r2SCAN+rVV10 gives hydroxyl-terminated monoclinic-phase HfO₂(001) carrying 7.6 bridging OH groups per nm², after 1.9 OH groups per nm² were each replaced by one Cl (1.05 nm^2 surface supercell) a shift of the vacuum level from the unmodified surface (against the potential deep in the slab) of 0.24 eV.
HSE06//r2SCAN+rVV10 predicts that Si(111):H with one H on every top-layer Si atom, plus 6.9 adsorbed H per nm² (1.15 nm^2 surface supercell) (remark: a rebuilt layer, which a real surface needn't reach; r2SCAN+rVV10 missed its lab check on level shifts) has a shift of the vacuum level from the unmodified surface (against the potential deep in the slab) of 0.12 eV.